Simulation summary

- Zr2InC MAX phase, neutral carbon vacancy (V_C), 32-atom supercell, elemental reference states: PET-OMAD-S (machine-learned potential) formation energy E_f 3.11 eV
- MgZn5O6 (space group Cm), neutral Zn vacancy (site 4 of 5), 24-atom cell, from the pure elements: DFT (PBE) formation energy E_f 5.31 eV
- rhombohedral MoSe2, neutral selenium vacancy (V_Se) (site 1 of 2), 36-atom simulation cell, Se-rich chemical potentials: r2SCAN+rVV10 (remark: doubtful: it includes the strain energy of another functional's geometry) formation energy E_f 3.27 eV
- Zn3CdAs8 (space group C222), neutral Cd-on-Zn antisite (site 2 of 2), 24-atom cell, from the pure elements: r2SCAN meta-GGA formation energy E_f 0.10 eV
- delta-MoN (space group P6_3mc, No. 186), neutral molybdenum vacancy (V_Mo) (site 2 of 2), 32-atom simulation cell, Mo-rich chemical potentials: DFT (PBE) formation energy E_f 0.99 eV
- Mg2MnB6 (space group C2/m), neutral Mg vacancy, 27-atom cell, from the pure elements: MACE-MPA-0 (machine-learned potential) formation energy E_f 1.86 eV
- In2Ga4SeS5, neutral sulfur vacancy (V_S) (site 1 of 5) in a sheet, 36-atom supercell, elemental reference states: PET-OMat-S (machine-learned potential) formation energy E_f 2.86 eV
- YSc2InN4 (space group I-4m2), neutral Y vacancy, 32-atom cell, from the pure elements: PET-OMat-S+D3(BJ) (machine-learned potential) formation energy E_f 9.14 eV
- ordered In0.5Ga0.5P (space group P3m1, No. 156), neutral antisite gallium on the indium sublattice (Ga_In), 36-atom supercell, elemental reference states: PBEsol+D3(BJ) (remark: doubtful: it includes the strain energy of another functional's geometry) formation energy E_f -0.31 eV
- Hf4ZrCN4 (space group Cm, No. 8), neutral nitrogen vacancy (V_N) (site 3 of 4), 30-atom supercell, elemental reference states: DFT (PBE) (remark: doubtful: it includes the strain energy of another functional's geometry) formation energy E_f 3.56 eV
- ReO3-type AlF3, neutral aluminum vacancy (V_Al), 32-atom simulation cell, Al-rich chemical potentials: PBEsol+D3(BJ) (remark: doubtful: it includes the strain energy of another functional's geometry) formation energy E_f 17.97 eV
- GeSi5 (space group I-4m2, No. 119), neutral germanium interstitial (Ge_i), 30-atom simulation cell, Ge-rich chemical potentials: DFT-LDA (remark: doubtful: it includes the strain energy of another functional's geometry) formation energy E_f 3.16 eV
- Na2SO4 (space group Cmcm, No. 63), neutral oxygen vacancy (V_O) (3-fold site), 28-atom supercell, elemental reference states: RPBE (remark: doubtful: it includes the strain energy of another functional's geometry) formation energy E_f 2.49 eV
- Ga3Al2AsSb4 (space group Imm2, No. 44), neutral antimony vacancy (V_Sb) (site 1 of 4), 50-atom supercell, elemental reference states: r2SCAN meta-GGA formation energy E_f 3.40 eV
- LaYO3 (space group P3m1, No. 156), neutral oxygen vacancy (V_O) (site 8 of 9), 45-atom supercell, elemental reference states: DFT (PBEsol) formation energy E_f 6.42 eV
- CsKTl2O2 (space group P-1, No. 2), neutral cesium interstitial (Cs_i), 36-atom supercell, elemental reference states: PET-OMat-S (machine-learned potential) formation energy E_f 1.14 eV
- GeBi4Te7 (space group P-3m1), neutral Te vacancy (site 4 of 4), 36-atom cell, from the pure elements: PET-OMAD-S (machine-learned potential) (remark: doubtful: it includes the strain energy of another functional's geometry) formation energy E_f 1.84 eV
- Ge5SiN8 (space group I-4), neutral Ge vacancy (site 1 of 2), 28-atom cell, from the pure elements: DFT (PBE) (remark: doubtful: it includes the strain energy of another functional's geometry) formation energy E_f 7.15 eV
- CdO (space group F-43m), neutral O vacancy, 32-atom cell, O-rich: DFT-LDA (remark: doubtful: it includes the strain energy of another functional's geometry) formation energy E_f 3.56 eV
- GaAl2As3 (space group P3m1), neutral As vacancy (next to 3 Al and 1 Ga), under +1% of biaxial strain in the (0001) plane ({111} on the underlying cubic axes), 54-atom cell, from the pure elements: PET-OMat-S+D3(BJ) (machine-learned potential) formation energy E_f 3.66 eV
- CaSO4 (space group Pmn2_1, No. 31), neutral oxygen vacancy (V_O) (site 1 of 3), 24-atom supercell, elemental reference states: r2SCAN+D3(BJ)-ATM (remark: doubtful: it includes the strain energy of another functional's geometry) formation energy E_f 3.26 eV
- alpha-NaAlO2 (space group R-3m), neutral Na vacancy, under +1.2% of biaxial strain in the (0001) plane (on the ordered crystal's own axes), 28-atom cell, from the pure elements: SevenNet-0 (machine-learned potential) formation energy E_f 2.73 eV
- wurtzite AlN, neutral nitrogen vacancy (V_N), 36-atom simulation cell, N-rich chemical potentials: DFT (PBEsol) (remark: doubtful) formation energy E_f 6.16 eV
- Ti6InAlC2 (space group P4/mmm, No. 123), neutral indium interstitial (In_i), 30-atom supercell, elemental reference states: DFT-LDA (remark: doubtful: it includes the strain energy of another functional's geometry) formation energy E_f 3.68 eV